compound	system	theory	remark	shortest Th-Ir distance from the solute [Å]	shortest Th-C distance from the solute [Å]	Bader charge of the thorium solute [e]	on-site moment of the Th solute by Hirshfeld population analysis [μ_B]	Voronoi cell volume of the Th solute [Å^3]
Th at the CSL interface of Ir(111) with two graphene layers	most stable site, one solute atom per 0.83 nm², matched at 13:16 surface cells, rotated by 13.9°, graphene strained by -0.5% and -0.5%	r²SCAN+rVV10	an idealized interface, with no sites tried inside the graphene	2.93	2.95	1.93	0.00	20.1